DFT results

r²SCAN gives La3AlTe6 in Cmc21 a shear modulus μ of 17 GPa and a Young modulus of 45 GPa.
r²SCAN predicts that ScPt7 in Fm-3m has a volume of 16 Å³/atom.
r2SCAN+rVV10 gives ordered Mg0.5Hg0.5O(01-12) surface in R-3m an ionization energy of 6.6 eV.
r2SCAN+U gives La3MoO6(11-23) surface in R-3 (remark: may be polar) an E_surf of 1.1 J/m2.
HSE gives B2NiO6Pb in R-3 a volume of 10 Å³/atom.
r²SCAN gives the (114) surface of Mg5SeS4 in I4/mmm an E_surf of 0.6 J/m2.
r²SCAN gives the (100) surface of ScRh2Tl in Fm-3m a WF of 3.7 eV.
r²SCAN predicts that Ga24Ge5O48Si(101) surface in P2/m has an ionization energy of 8.2 eV.